{"formula": "Co(HCO2)2·2H2O", "sg": "P21/c", "case": "neutral O vacancy, O-rich", "xc": "r2SCAN+U", "E_f [eV]": 3.7}
{"formula": "Sn3SiO5(101)", "sg": "P2_1", "xc": "r2SCAN", "surface energy γ [J/m2]": 0.1}
{"formula": "NiAs-type manganese antimonide", "sg": "P6_3/mmc", "xc": "r2SCAN", "remark": "another defect is cheaper", "lowest energy change on exchanging the positions of two dissimilar atoms [eV]": 3.51}
{"formula": "NiPdGe", "sg": "Pnma", "xc": "r2SCAN", "magnetic moment [Bohr magnetons per atom]": 0.0}
{"formula": "Sc4HgS2", "sg": "Cmcm", "xc": "r2SCAN+rVV10", "ΔHf [eV per atom]": -1.4}
{"formula": "Cu6TaNbSe8(100)", "sg": "F-43m", "xc": "r2SCAN", "ionization potential [eV]": 4.7}
{"formula": "Cu8Cd3Sn4MoTe8Se8", "sg": "Imm2", "xc": "r2SCANh", "magnetic moment [Bohr magnetons per atom]": 0.1}
{"formula": "Mg3ZnTe4(100)", "sg": "P-43m", "xc": "r2SCAN", "surface energy γ [J/m2]": 0.5}
{"formula": "ScRhSb", "sg": "Pnma", "xc": "r2SCAN", "calculated density [g/cm^3]": 7.77, "decomposition energy (negative if stable) [meV per atom]": 61, "E_coh per atom [eV per atom]": 4.99, "N(EF) [per eV per atom]": 0.43}
{"formula": "La3YO6(111)", "sg": "Ia-3", "case": "against: InP", "xc": "HSE06, as a correction to r2SCAN", "HSE06 ionization potential [eV]": 5.95, "electron affinity χ calculated with HSE06 [eV]": 1.40}
{"formula": "alpha-BaCu2S2", "expt.": "band gap = 2.3 eV (α)", "xc": "HSE06", "calculated Eg [eV]": 2.1}
{"formula": "perovskite SmTiO3", "xc": "r2SCAN+U", "calculated density [g/cm^3]": 6.79, "decomposition energy (negative if stable) [meV per atom]": -61}